| Compound | Symmetry | Case | Method | Remark | Result |
|---|---|---|---|---|---|
| bulk polar (Pca21) Hf0.5Zr0.5O2 | - | ordered alloy, at -1% biaxial strain in its (001) plane | r2SCAN+rVV10 | not checked against measurements | edge a of its 12-atom cell 5.193 Å; edge b of its 12-atom cell 4.985 Å; edge c of its 12-atom cell 5.091 Å |
| Ca-substituted polar orthorhombic Hf₀.₅Zr₀.₅O₂ with Ca on 3.12% of cation sites and 1.56% of the O sites vacant to compensate it | - | film orientation (001), +3% biaxial strain, Zr₁₆Hf₁₅CaO₆₃ simulation cell, one quasi-random structure | DFT (LDA) | not checked against measurements | a-axis lattice constant 5.355 Å; b-axis length 5.151 Å; lattice constant c 4.939 Å |
| aqueous [OsO4] | - | tetrahedral, singlet | B3LYP-D4/C-PCM with no outer waters | - | vibrational zero-point energy 33.2 kJ mol⁻¹; harmonic vibrational wavenumber of the in-phase Os–ligand stretch 1018 cm⁻¹; osmium coordination number (CN) 4 |
| gas-phase reaction SiCl(CH3)3 + SiF(OSiH3)3 → SiF(CH3)3 + SiCl(OSiH3)3 | - | second reactant: a molecular model of a fluoride; surface modeled: silica | r2SCAN-D4//ωB97X-D3(BJ) | not checked against measurements | ΔH_r(T = 298 K) 11.2 kJ mol⁻¹ |
| amorphous Si3N4 with 4.3 NH2 and 4.3 NH per nm² | - | reaction MoO2Br2 → MoO2Br2* (in which the surface's Si-N bond parts) at a full inhibitor layer of acetylacetone (enol) (bound by Hacac + NH2* → C5H7O2* + NH3; 3.4 per nm²), less one molecule per cell,, 1.16 nm² cell | rev-vdW-DF2//r2SCAN+rVV10 | not checked against measurements; an unconfirmed saddle; its edge-sharing tetrahedra may be unusually reactive; one patch of a glass that a learned potential made; the slab has a lower form | transition-state energy referenced to the reactants at infinite separation 1.14 eV; transition-state energy relative to the adsorbed state 1.94 eV; change in transition-state energy due to the inhibitor (inhibited − uninhibited, most favorable site on each) 1.30 eV |
| (100) HfF₄ surface | - | reaction Hf(C2H5)4* → Hf vacancy + Hf(C2H5)4(g) at a top Hf atom (originally bonded to 6 F), 1.52 nm^2 surface supercell | rev-vdW-DF2//r2SCAN+rVV10 | not checked against measurements | energy cost of releasing the etch product from the surface into the gas phase 0.75 eV |
| reaction Ir(hfac)(CO)2* → Ir(hfac)(CO)* + CO* on Ir(111) | - | hfac: hexafluoroacetylacetonate | r2SCAN+rVV10//rev-vdW-DF2 | the same calculation in rev-vdW-DF2 missed its lab check | activation energy from the adsorbed reactant 0.28 eV; energy of the activated complex relative to the reactant in the gas phase -3.34 eV |
| hydroxylated (1̄11)-oriented monoclinic HfO₂ surface with 2.3 × 10¹⁴ terminal and 2.3 × 10¹⁴ bridging OH per cm² | - | band of the antisymmetric C-H stretch of CH3 bonded to O (6 modes per cell) at the reacting site after the step O-H* + Hf(OMe)4 → O-Hf(OMe)3* + MeOH, supercell cross-section 1.3 nm² | r2SCAN+rVV10 | such values missed their lab check in r2SCAN+rVV10; the product may have lower forms | harmonic vibrational frequency (intensity-weighted average) 3060 cm⁻¹; anharmonic vibrational frequency in the Morse approximation 2928 cm⁻¹; harmonic vibrational frequency upon H-to-D isotopic substitution 2270 cm⁻¹ |
| bare (0001)-oriented ruthenium surface | - | Cl atom (bonded to Mo, and to 2 Ru of the surface; one of 2 alike) of intact adsorbed MoO2Cl2, surface coverage 0.99 nm⁻² | r2SCAN ΔSCF on r2SCAN+rVV10 geometries | its lab check passed, but had no case like this; partly dissociated, with a bond stretched by over 18%; at best metastable, as a reacted form is lower | Cl 2p3/2 core-level binding energy (CLBE, Fermi-level reference, aligned to one measured peak) 198.74 eV |
| H-covered (0001) face of 4H-SiC | - | reaction SiH2Cl2(g) + H* → SiH2Cl* + HCl(g) (exchange with a surface group; the two bonds swap partners) at a surface Si atom, periodic surface cell, 0.98 nm² | r2SCAN+rVV10 | not checked against measurements | adsorption energy before reaction, E(adsorbed) − E(separated) -0.20 eV; reaction energy with both reactants and products at infinite separation 1.15 eV; reaction energy excluding product desorption (separated reactants to adsorbed products) 0.93 eV; energy of desorption of the gaseous product 0.21 eV |
| zincblende gallium(III) antimonide | F4̄3m | interstitial tungsten | DFT-HSE06 | an unsure finite-size correction; a lower state may be missing; spin-orbit coupling matters here, and is left out; less sure for a partly filled d or f shell; a charge may not be stable; this method missed its lab check | (+2/+1) thermodynamic transition level above the valence band edge 0.10 eV; (+2/+1) thermodynamic transition level below the conduction band edge 0.78 eV |
| oxygen vacancy point defect in non-crystalline In₂O₃ | - | S4 (180-atom structural model) | HSE06 (relaxed in HSE06) | a learned potential made the glass; not checked against measurements; the RPA puts such levels lower in energy; corrected for the glass's own relaxation | E_CBM − ε(+2/0), each charge state in its own ground-state site -0.70 eV |
| fourth transition state in the aqueous cleavage of the Si-N bond of Si(NH2)3-N(SiH3)2 (a cluster model of silicon nitride) by water (helped by HF) | - | 3 further explicit waters, etchant at 1 mol/L, associative path; at this point: Si-O forms | B3LYP-D4/C-PCM | - | Si-N bond distance (bond to the leaving group) 1.786 Å; imaginary frequency (absolute value) 110 cm⁻¹; r(Si–O, forming) 2.330 Å; attack angle relative to the bond to the leaving group 172 ° |
| single Ni adatom on free-standing pristine graphene under 6% biaxial tensile strain | - | - | HSE06+rVV10 on r2SCAN+rVV10 geometries | not checked against measurements | ΔE‡ for passage through the sheet, relative to the landing site 3.05 eV |
| amorphous In-Ga-Zn oxide (In:Ga:Zn = 1:3:6) | - | Ga atom (bonded to 4 O; 2.40 Å from the defect) at interstitial H (charge +1; as a hydroxyl; nearest metals Ga at 2.4 Å, Zn at 2.4 Å, Zn at 2.6 Å, Ga at 3.2 Å and Zn at 3.4 Å) | HSE06 on r2SCAN geometries | such values missed their lab check; a learned potential made the glass; the sign means little, as η is near 1 | C_Q (e²qQ/h) of ⁷¹Ga 30.8 MHz |
| amorphous TiO₂ surface with an OH density of 4.1 nm⁻² | - | tricarbonyl(trimethylenemethane)ruthenium adsorbed, lateral cell area 1.46 nm², under 10 Pa of gas | transition-state theory on optB88-vdW//r2SCAN+rVV10 | not checked against measurements; one patch of a glass that a learned potential made | log10 of the equilibrium fractional coverage by the intact molecule at 250 °C, ignoring reactions -4.6 |
| β-Ga2O3 (C2/m) with B on 8.33% of the Ga sites (3.2×10²¹ cm⁻³) | - | periodic array of neutral dopants, site beside 4 O, at the undoped r2SCAN lattice, no spin-orbit coupling | TASK on r2SCAN geometries | not checked against measurements | theoretical E_g (undoped host) 4.060 eV |
| iridium monovacancy on the mixed iridium–silicon termination of MnP-type IrSi(010) | - | without surface reconstruction | DFT-PBEsol | not checked against measurements; the perfect crystal would probably distort at 0 K; this ideal face wouldn't be stable in equilibrium; the crystal distorts easily, so it may depend on the cell; may not be converged with the cell's size | effective formation energy E_f,eff at T = 300 °C, referenced to the stoichiometric bulk 0.68 eV |
| wurtzite gallium mononitride | P6₃mc | complex formed by boron replacing gallium and a native nitrogen interstitial, energetically preferred configuration in each charge state | DFT-HSE06 | not checked against measurements | lowest of the three principal elastic dipole components, charge -1, Fermi level pinned to the VBM (positive = lattice dilation) -8.6 eV; intermediate principal double-force moment of the defect (elastic dipole, positive = expansive), charge -1, Fermi level at the top of the valence band -8.3 eV; maximum eigenvalue of the elastic dipole tensor P_ij for q = -1 and E_F = E_VBM (positive = expansive) 12.6 eV |
| Si(nPr)(OMe)3 adsorbed on bare W(110) | - | coverage 0.67 per nm², reacted: split into SiC5H13O2 (on W) and CH3O (on W), 1 Si-O bond opened | vdW-DF2 | the same calculation in r2SCAN+rVV10 missed its lab check; other products may be lower | adsorption energy of the reacted state relative to the gas-phase molecule (negative if exothermic) -1.63 eV |
| the gas-phase dissociative electron attachment e⁻ + SiH3(StBu) → SiH3 + StBu⁻ | - | - | CCSD(T)//ωB97X-D3(BJ) | not checked against measurements | thermochemical threshold E_th(0 K) 1.52 eV |
| the aqueous cleavage of the Si-O bond of Si(OH)F2-OH by H3PO4 | - | 3 further explicit waters, etchant at 1 mol/L, associative path | PBE0-D3(BJ)/SMD//B3LYP-D4 | this method missed its lab check; in ωB97M-V/SMD it lies below a neighboring minimum, so is no barrier from that side | Gibbs free energy change from the isolated reactants to the second transition state (hydrogen transfer) at 25 °C 17.4 kJ mol⁻¹ |
| gaseous Y(acac)3 | - | acac: acetylacetonato | PBE0-D3(BJ) | - | permanent electric dipole moment 0.02 D; HOMO level -6.43 eV; theoretical energy difference between the LUMO and the HOMO 5.24 eV; zero-point vibrational energy (ZPVE) 884.5 kJ mol⁻¹; S⦵(298 K) 742 J/(mol K); harmonic frequency of the strongest IR band 1652 cm⁻¹ |
| vacuum-separated ZrO₂ (101) slab containing 6 cation planes and constructed from the tetragonal structure (space group P42/nmc) | - | indexed on a 3.6 × 3.6 × 5.2 Å cell, bare, doped with 1 Ti for Zr per 45 Å² cell, dopants in the outermost cation layer | r2SCAN+rVV10 | not checked against measurements; the k-mesh can miss a band edge | E_vac − E_VBM at the surface closest to the dopants 7.04 eV; E_vac − E_VBM at the far surface 7.15 eV; E_vac − E_CBM at the surface near the dopants 3.46 eV; surface electron affinity on the side of the slab furthest from the dopant atoms 3.57 eV; theoretical energy band gap (counting any surface states) 3.58 eV |
| wurtzite AlN | P63mc | interstitial H, charge -1, no free-carrier scattering, 1e20 defects/cm³, 300 K, relaxation-time approximation | HSE06 (partly with r2SCAN force constants) + T-matrix and Boltzmann transport | the same calculation in r2SCAN missed its lab check on dopants that give free carriers; the defect's scattering is probably a little low | frequency at which the cumulative κ_L reaches 50% of its total 4.5 THz; cutoff phonon mean free path for 50% accumulation of κ_lat 360 nm |
| clean (001) face of TiSi₂ in the C54 structure | - | surface Ti atom (bonded to 7 Si, and to O of the adsorbate; 0.1 Å below the adsorbate-free surface's top heavy atom) beside reacted NO (split into N (on Si and Ti) and O (on Si and Ti)), surface coverage 0.64 nm⁻² | RPBE ΔSCF on r2SCAN+rVV10 geometries | its lab check passed, but had no case like this; the thin slab distorts; the surface is metastable, as it has a lower form; its calibration, in a metal, may not carry over; other products may be lower | Ti 2p3/2 core-level binding energy (CLBE, Fermi-level reference, aligned to one measured peak) 453.77 eV |
| gaseous CoH⁺ | - | cation of: cobalt monohydride | ωB97M-V//ωB97X-D3(BJ) | - | ground-state 2S + 1 value 4 |
| CH₂CC* → CHCC* + H* on Co/Si-terminated CoSi(100) | - | - | rev-vdW-DF2 | this method missed its lab check | activation energy from the adsorbed reactant 0.79 eV |
| O_i in a-In-Zn-O (In:Zn = 1:1) | - | at a site where it rests at charge 0 as a peroxide ion, with O bonded to Zn at 2.04 Å, In at 2.21 Å, Zn at 2.27 Å, and O bonded to Zn at 2.07 Å, In at 2.17 Å, Zn at 2.28 Å | DFT-r2SCAN | a learned potential made the glass; not checked against measurements, and a related check on crystals missed; a single hole may be bound too weakly; one site in one model | (0/-1) thermodynamic transition level below the conduction band edge 0.36 eV; (0/-1) thermodynamic transition level above the valence band edge 0.51 eV |
| gaseous GeH2(OMe) | - | name: dihydrido(methoxo)germanium | ωB97M-V//ωB97X-D3(BJ) | not checked against measurements | first vertical ionization energy 8.28 eV; IP_ad 7.25 eV; vertical electron affinity 1.03 eV; adiabatic electron affinity E_ea 1.86 eV; vertical electron detachment energy of the anion 2.55 eV |
| adsorbed Al(CH₃)BrCl on Al/Sc-terminated Al₃Sc(111) | - | - | rev-vdW-DF2 | this method missed its lab check on binding energies; some starts fell apart, so it may be short-lived | ΔG_ads (harmonic approximation, 200 °C, 10 Pa) -0.54 eV; ΔG_ads (harmonic approximation, 300 °C, 10 Pa) -0.27 eV; ΔG_ads (harmonic approximation, 400 °C, 10 Pa) -0.02 eV |
| aqueous-phase reaction of OH⁻ with GeH(GeH₃)F-GeH₃ (Ge cluster model) that breaks the Ge-Ge bond | - | 1 M etchant, 3 more waters treated explicitly, associative channel | ωB97M-V/SMD//B3LYP-D4 | this method missed its lab check | electronic energy change on forming the reactant complex from the isolated reactants -37.5 kJ mol⁻¹; electronic energy of the first intermediate (adduct) relative to the separated reactants -75.4 kJ mol⁻¹; electronic energy ΔE of intermediate 2 (after bond scission, with a new group bound to the centre) referenced to the free reactants -10.4 kJ mol⁻¹; electronic energy of TS3 (H transfer) relative to the separated reactants 28.5 kJ mol⁻¹; electronic energy of the product complex relative to the isolated reactants -76.5 kJ mol⁻¹ |